Simulation summary

| Compound | Method | Log10 of the holes per cm³ | Log10 of the compensating charge per cm³ | Log10 of the solubility per cm³ | Supersaturation [eV] |
|---|---|---|---|---|---|
| SnSe doped to 10^20 atoms/cm³ with sodium and to 10^19.4 atoms/cm³ with lead (grown at 300 °C, anion share 1) | VASP (PBEsol with hybrid band edges) | 20.00 | 15.98 | 19.42 | 0.163 |